Simulation summary

| Formula | Space group | Functional | Remark | Formation energy referenced to the Pmm2 phases of Ge3Si3C2 and Sn3Si3C2 [meV per atom] |
|---|---|---|---|---|
| Sn2GeSi3C2 | Pmm2, #25 | LAK | doubtful: it includes the strain energy of another functional's geometry | 99.20 |